Calculated properties

When Gd4PdGa12 (space group Im-3m) is calculated with r2SCAN, the formation energy is -0.63 eV/atom.

When monoclinic Sr8CuN2 (space group C2/m, monoclinic) is calculated with r²SCAN+rVV10, the formation energy is -0.26 eV/atom.

We ran r2SCAN on hexagonal AgZn3Al3 (space group P6_3/m, hexagonal) and found that its formation energy is 0.06 eV/atom.

When La4GeS2 (space group Cmcm) is calculated with r²SCAN+rVV10, the formation energy is -1.69 eV/atom.

We ran r2SCAN on ZrVCo (space group Imma) and found that its formation energy is -0.16 eV/atom.

When orthorhombic Li4AgGe (space group Cmcm, orthorhombic) is calculated with r2SCAN, the formation energy is -0.28 eV/atom.

We ran r2SCAN on rhombohedral LaMn2Si (space group R3m, rhombohedral) and found that its formation energy is -0.39 eV/atom.

When Nd(BF4)3 (space group P63/m) is calculated with r2SCAN, the formation energy is -3.42 eV/atom.

When orthorhombic ordered Ba0.5Sr0.5Pd (space group Amm2, orthorhombic) is calculated with r2SCAN, the formation energy is -0.59 eV/atom.

When Mg2ZnSb2 (space group Ibam) is calculated with r2SCAN, the formation energy is -0.30 eV/atom.

When tetragonal RbBPh4 (space group I-42m, tetragonal) is calculated with r²SCAN+rVV10, the formation energy is -0.04 eV/atom.

We ran r2SCAN on monoclinic Cs8HfMo6O24 (space group C2/m, monoclinic) and found that its formation energy is -2.39 eV/atom.